DFT results

compound  space group  theory  cell volume per atom [Å3/atom]
Ti$_{12}$AgC$_{8}$O$_{8}$  R-3m  r²SCAN  11.7
Ti$_{2}$FeH$_{2}$  I4/mmm  r²SCAN  9.8
Li11RhMo6O24  P1  HSE06  13.8
ThZrBi  I4/mmm  PBEsol  27.3
Hf$_{2}$MnCo$_{3}$  R-3m  r²SCAN  14.1
La$_{2}$BN$_{3}$  P2$_{1}$/c  r²SCAN  14.5
CsPt4Cd4  P4/mmm  r²SCAN  21.4
Zn$_{16}$Si$_{16}$N$_{31}$H  P1  r2SCANh  10.3